Simulation summary

## Ti<sub>2</sub>CN (I4<sub>1</sub>/amd), V_C–F complex, F-Ti coordination number 6, one N leaves its site to form the antisite N_C
RPBE on rescaled r2SCAN geometries results
remark: not checked against measurements; the lowest interstitial has a host atom off its site, which may take a high barrier to reach; in the undisturbed crystal it would dissolve less, bind to vacancies much more strongly and perhaps move faster; the lone vacancy reconstructs, with one N atom moved from its own site to a site of C
E<sub>b</sub> of interstitial F to the vacancy (no ZPE, E<sub>b</sub> > 0 for attraction): 4.35 eV
E<sub>b</sub>(F–vacancy) for interstitial F (positive = bound, incl. r²SCAN ZPE): 4.36 eV

## titanium diboride (P6/mmm), V_Ti–F complex, nearest neighbors of F: 1 B
PBEsol on rescaled r2SCAN geometries results
remark: not checked against measurements
E<sub>b</sub> of interstitial F to the vacancy (no ZPE, E<sub>b</sub> > 0 for attraction): 3.18 eV
E<sub>b</sub>(F–vacancy) for interstitial F (positive = bound, incl. r²SCAN ZPE): 3.21 eV

## vanadium disilicide (P6<sub>2</sub>22), V_Si–F complex, F coordinated by 2 V and 4 Si
r2SCAN+rVV10 on rescaled r2SCAN geometries results
remark: not checked against measurements
E<sub>b</sub> of interstitial F to the vacancy (no ZPE, E<sub>b</sub> > 0 for attraction): 3.16 eV
E<sub>b</sub>(F–vacancy) for interstitial F (positive = bound, incl. r²SCAN ZPE): 3.18 eV

## zirconium disilicide (Cmcm), V_Si–F complex, lowest-energy Si site, F coordinated by 2 Zr and 3 Si
r2SCAN meta-GGA results
remark: not checked against measurements
E<sub>b</sub> of interstitial F to the vacancy (no ZPE, E<sub>b</sub> > 0 for attraction): 1.90 eV
binding energy E<sub>b</sub> between the vacancy and the F interstitial (zero-point vibrations included, positive if binding is favourable): 1.92 eV

## NbC (Fm-3m), F trapped at a vacancy of Nb, F next to 5 Nb and 7 C, host C displaced off the lattice sites
r2SCAN+rVV10 on rescaled r2SCAN geometries results
remark: not checked against measurements
E<sub>b</sub> of interstitial F to the vacancy (no ZPE, E<sub>b</sub> > 0 for attraction): 3.60 eV
E<sub>b</sub>(F–vacancy) for interstitial F (positive = bound, incl. r²SCAN ZPE): 3.61 eV